Calculated properties

* P63/mmc MnSb(10-10) on Pm-3m BaZrO3(100), fit 2: r²SCAN+rVV10 (remark: this method failed a lab check: work of separation) ideal work of separation 0.471 J m⁻²
* R-3m KYS2(0001) on R-3m RbTmS2(0001), fit 3: r²SCAN+rVV10 with HSE06 band edges (remark: 4f levels left out) VBO (film relative to the substrate) -0.0421 eV, CBO (film relative to the substrate) 0.0272 eV
* C(110) [Fd$\bar{3}$m]/Zn$_{2}$PN$_{3}$(100) [Cmc2$_{1}$] junction: r²SCAN+rVV10 with HSE06 band edges VBO (film relative to the substrate) -0.369 eV, CBO (film relative to the substrate) 0.724 eV
* TaB (space group Cmcm): r2SCAN modulus of rigidity 228 GPa, modulus of elasticity in tension 547 GPa
* Na$_{2}$S(111) [Fm$\bar{3}$m] grown on Sm$_{2}$O$_{2}$Se(01$\bar{1}$1) [P$\bar{3}$m1]: r²SCAN+rVV10 ideal work of separation 0.458 J m⁻², shortest distance across the interface 2.23 Å, interface dipole (ID) -1.10 eV
* Fe(100) [Im$\bar{3}$m] grown on MgS(100) [Fm$\bar{3}$m]: r²SCAN+rVV10 (remark: this method failed a lab check: work of separation) ideal work of separation 0.955 J m⁻²
* Co$_{2}$FeAl(110) [Fm$\bar{3}$m] grown on ZnF$_{2}$(100) [P4$_{2}$/mnm]: r²SCAN+rVV10 shortest distance across the interface 1.81 Å, interface dipole (ID) -1.52 eV
* Fm-3m Ir(111) on C2/m HgCdO2(100): r²SCAN+rVV10 shortest distance across the interface 2.08 Å, interface dipole (ID) 0.784 eV